DFT results

formula  symmetry  system  method  remark  result
cleavage of iodine from surface-bound SiI3OCH3, with SiI2OCH3 and I both staying adsorbed, on NbSi2(10-12) terminated by silicon  -  -  optB88-vdW//rev-vdW-DF2  not checked against measurements  ΔE of reaction with adsorbates at infinite separation -1.60 eV
C  #227  arsenic at an interstitial site (As_i), at the lowest point of the migration energy curve  HSE06  a rival form or path lies close; the same calculation in r2SCAN missed its lab check  P_min (q = -1, EF at VBM), lowest principal value of the elastic dipole tensor Pij (P > 0 for expansion) 42.8 eV; intermediate principal component of the defect elastic dipole in charge state -1, Fermi energy at the valence-band maximum, positive for a defect that expands the host 54.9 eV; maximum principal elastic dipole, charge -1, EF − E_VBM = 0 (positive for expansion) 96.9 eV
Si2Zr  #63  niobium substituting for zirconium (NbZr)  PBEsol on r2SCAN geometries  not checked against measurements  heat of solution of niobium (references: bulk Nb and bulk Zr) 0.94 eV
α-AlF3(01-12) carrying one AlF3 adspecies  -  reaction Al* + 3 F* + CF3COOH(g) → AlF2(CF3COO)(g) + HF(g) at the added Al atom (originally bonded to 5 F), 1.92 nm² supercell  r2SCAN+rVV10  this method missed its lab check on which materials etch  energy of the overall reaction per atom removed 3.28 eV
Ga-Zn-O in the amorphous phase (Ga:Zn at. ratio 5:1)  -  Ga atom (bonded to 5 O; 2.56 Å from the defect) at interstitial H (charge +1; as a hydroxyl; nearest metals Ga at 2.4 Å, Zn at 2.5 Å, Zn at 2.5 Å, Ga at 2.6 Å and Ga at 2.8 Å)  r2SCAN  such values missed their lab check; a learned potential made the glass  ⁷¹Ga quadrupolar coupling constant C_Q -7.4 MHz; asymmetry ηQ of the quadrupole coupling tensor 0.64
Ga-Zn-O in the amorphous phase (Ga:Zn at. ratio 1:2)  -  O atom (bonded to 1 Ga and 3 Zn; 3.88 Å from the defect) at an O vacancy holding two H (charge +2; as one H on metal and a hydroxyl; the missing O was bonded to 2 Ga and 1 Zn; nearest metals Ga at 1.9 Å, Ga at 1.9 Å, Ga at 2.9 Å, Zn at 3.0 Å and Zn at 3.3 Å)  r2SCAN  not checked against measurements; a learned potential made the glass; without the cell's charged background, about 0.2 eV higher per unit of positive charge; with the core hole its sign may differ  initial-state O 1s core-level binding energy shift relative to the O average in the defect-free film 0.50 eV; O 1s binding energy shift without final-state effects, relative to the same atom in the absence of the defect 0.31 eV
amorphous In-Zn oxide (In:Zn = 2:1)  -  O atom (bonded to 3 In and 1 Zn; 3.55 Å from the defect) at interstitial H (charge -1; as H on metal; nearest metals Zn at 1.6 Å, Zn at 2.4 Å, In at 2.7 Å, In at 3.3 Å and In at 3.4 Å)  HSE06 on r2SCAN geometries  such values missed their lab check; a learned potential made the glass; usually not the lowest form at this charge; the sign means little, as η is near 1  ¹⁷O NMR quadrupolar coupling parameter C_Q -1.54 MHz
surface reaction N(CH3)2(ads) → CH3NCH2(ads) + H(ads) on Co/Si-terminated CoSi(100) with 12.8 Si adatoms per nm²  -  supercell area of 1.17 nm²  rev-vdW-DF2  this method missed its lab check on clean surfaces' barriers; the surface itself rearranges; the barrier may be too high, as the path starts above the reactants' lowest state  activation barrier for the back reaction starting from separately adsorbed products 1.33 eV